First-principles data

## the reaction SiH2SiH2* → 2 SiH2* on Ni/Si-terminated NiSi(111)
harmonic transition-state theory on RPBE//rev-vdW-DF2 results
log10 k_f(200 °C) in s⁻¹: 10.5
log10 k_f(300 °C) in s⁻¹: 10.8
log10 k_f(400 °C) in s⁻¹: 11.1
log10 of the reverse rate coefficient in s⁻¹ per surface site at 300 °C, for unit coverages of the reacting species: 9.2

## elementary step HCOOH* → COOH* + H* on Mo(110) precovered with 2.3 cyclopentadienyl groups per nm², surface cell area 1.75 nm²
rev-vdW-DF2 results
remark: not checked against measurements
surface reaction energy ΔE, each adsorbate in its own cell: -0.60 eV

## the Σ39 (752)[-111] symmetric tilt grain boundary in fcc Ir
RPBE results
remark: not checked against measurements
W_sep (work of separation): 3.58 J/m2

## a-HfO2 on a-Al2O3, O atom (bonded to 3 Hf at 2.04 to 2.36 Å; 4.7 Å from the defect's centre; 3.3 Å into the amorphous HfO2 from the interface) at an O vacancy (charge 0; 4.1 Å into the amorphous HfO2 from the interface) in a stack
PBEsol ΔSCF on HSE06 geometries results
remark: atoms' shifts narrowly missed their lab check; one small model of the interface
O 1s binding energy shift relative to the average inside the defect-free amorphous HfO2: -0.35 eV
initial-state part of ΔE_B(O 1s) w.r.t. the mean E_B of interior sites in amorphous HfO2 with the defect absent: -0.23 eV
O 1s binding energy shift arising from final-state effects, relative to the average line inside the amorphous HfO2 in the absence of the defect: -0.12 eV

## SiO2 with an amorphous structure, one Ne atom, guest at the saddle point in one glass model's migration bottleneck, inside a ring with 6 Si and 6 O members, centred 2.3 Å from the nearest atom before gas insertion, tightest contact Ne to O 2.51 Å
r²SCAN+rVV10 results
remark: a learned potential made the glass
ω_harm of the guest (highest mode, fixed host): 240 cm⁻¹
2nd highest harmonic vibrational wavenumber of the guest in the rigid glass: 220 cm⁻¹

## clean Pt(111), one impact of a neutral 14.3 eV Xe atom, θ_i = 45° from the normal, impact parameters b_1 = 0.94 Å and b_2 = 1.90 Å (both top-layer Pt), T_s = 0 K, at F_max on the projectile
r²SCAN+rVV10 on r²SCAN geometries results
remark: not checked against measurements; one trajectory, not a mean
PE vs. resting slab + distant projectile: 4.75 eV

## 3-layer WS2 nanosheet with mirror-symmetric AbA–BcB–AbA stacking, registry given bottom first, anions in caps
rev-vdW-DF2 results
remark: not checked against measurements
separation of the closest atomic planes of layers 1 and 2 (numbered bottom to top): 3.051 Å
separation of the closest atomic planes of layers 2 and 3 (numbered bottom to top): 3.051 Å

## orthorhombic disilicon dinitride oxide (Si2ON2) [Cmc2_1], oxygen-site boron, growth conditions chosen to minimise the dopant's formation energy, chemical potentials of -0.51 eV (B) and -4.66 eV (O) referenced to the elements
r²SCAN with HSE06 band edges results
remark: an unsure finite-size correction; not checked against measurements
ΔE_f(q = +3) with the Fermi energy at the VBM: 0.42 eV
ΔE_f(q = -3) with the Fermi energy at the VBM: 20.77 eV

## orthorhombic ordered Hf0.5Zr0.5O2 [Cmmm], hafnium-site silicon
HSE06 results
remark: this charge state isn't settled
nearest-neighbor Si-O distance (charge state -2): 1.83 Å
Si dopant offset from the lattice site at q = -2: 0.43 Å

## NiPdP [P-62m], r2SCAN structure
LAK + Boltzmann transport with a constant relaxation time results
remark: the same calculation in r2SCAN missed its lab check on Hall coefficients for a constant mean free path; a component's sign depends on the scattering that is assumed
ordinary Hall coefficient for B ∥ a and ω_cτ ≪ 1 at 295 K (R_H < 0 for electrons): 1.94 ×10⁻¹⁰ m³/C
R_H (ordinary, B → 0, B ∥ c, T = 295 K, negative if electron-like): -1.96 ×10⁻¹⁰ m³/C
ordinary ⟨R_H⟩ (295 K, B → 0, orientation average): 0.642 ×10⁻¹⁰ m³/C

## amorphous InGaZnO4 of low density (4.75 g/cm³), O atom (bonded to 2 In and 2 Zn; 3.51 Å from the defect) at an O vacancy (charge 0; the missing O was bonded to 3 In and 1 Ga; nearest metals In at 2.0 Å, Ga at 2.0 Å, In at 2.2 Å, In at 2.5 Å and Zn at 3.5 Å)
HSE06 on r²SCAN geometries results
remark: such values missed their lab check; a learned potential made the glass
¹⁷O QCC (C_Q): 2.48 MHz

## AlCl adlayer on the Al-terminated Al3Ta (110) facet, surface cell area 1.4 nm²
rev-vdW-DF2 results
work function at an adsorbate density of 10.0 nm⁻²: 5.42 eV
adsorbate Bader charge, averaged over the adlayer, at 10.0 adsorbates/nm²: -0.09 e
work function at an adsorbate density of 12.9 nm⁻²: 5.75 eV
adsorbate Bader charge, averaged over the adlayer, at 12.9 adsorbates/nm²: -0.04 e

## the reaction cyclo[C(CHCH2)CCHCHCH]* → cyclo[C(CHCH2)CCCHCH]* + H* on Ru(10-15)
RPBE//rev-vdW-DF2 results
remark: not checked against measurements
surface reaction energy ΔE, each adsorbate in its own cell: -0.18 eV

## metathesis reaction SiCl4 + Al(CH3)3 → SiCl3CH3 + Al(CH3)2Cl in the gas phase
r²SCAN-D4//ωB97X-D3(BJ) results
remark: not checked against measurements
heat of reaction ΔH at 298 K: -105.4 kJ mol⁻¹

## antipolar orthorhombic (Pbca) Hf0.5Zr0.5O2 with S on 3.12% of the anion sites, fully relaxed Hf16Zr16O62S2 supercell, one special quasi-random structure
HSE06 on r²SCAN+rVV10 geometries results
remark: not checked against measurements
energy relative to the polar orthorhombic Pca2_1 phase: -19.0 meV per formula unit

## cubic cobalt aluminide (CoAl) [Pm-3m], free-standing [111] nanowire (d = 0.84 nm), wire stoichiometry Al12Co12, 24 atoms in the 1D unit cell
r²SCAN on rescaled PBEsol geometries results
DOS at E_F: 0.369 states/(eV atom)